Calculated properties

* TaMo4S10 (P1): r2SCAN+rVV10 mean Bader charge (Ta) 1.87 e, mean Bader charge (Mo) 1.31 e, mean Bader charge (S) -0.71 e
* MnGeF4 (#31): r2SCAN+U mean electron mass 0.92 m_e
* Rb4Fe2O5 (#15): r2SCAN+U elastic constant (C44) 16.8 GPa, elastic constant (C55) 26.4 GPa, elastic constant (C66) 16.0 GPa, elastic constant (C15) -5.8 GPa, elastic constant (C25) 1.9 GPa, elastic constant (C35) 3.6 GPa
* CsYTe2 (#166): r2SCAN shifted to the HSE06 gap + SOC refractive index at 589 nm (across c) 2.83, refractive index at 589 nm (along c) 2.62